Computed values

a-SiO2 slab with 4.1 surface OH per nm², reaction O-H* + WCl5 → O-WCl4* + HCl at a full inhibitor layer of acetic acid (bound by AcOH + OH* → C2H3O2* + H2O; 3.4 per nm²), less one molecule per cell,, 1.45 nm² of surface per supercell by rev-vdW-DF2//r2SCAN+rVV10 (remark: not checked against measurements; one patch of a glass that a learned potential made; the slab has a lower form) → ΔE_rxn (separated reactants → separated products) 0.02 eV
[MoO2(C3H4O3)(OH)(H2O)]− in water, distorted octahedral, singlet, ligand bound by 1 alcohol O and 1 carboxyl O; ligand, in any protonation state: L-lactate by B3LYP-D4/C-PCM with no outer waters → bond length from Mo to the ligand's alcohol O 1.930 Å, Mo–O coordination distance for the bound carboxyl group 2.186 Å, shortest bond length from Mo to oxo 1.714 Å, longest bond length from Mo to oxo 1.720 Å, r(Mo-OH) 1.933 Å, distance between molybdenum and the coordinated water oxygen 2.549 Å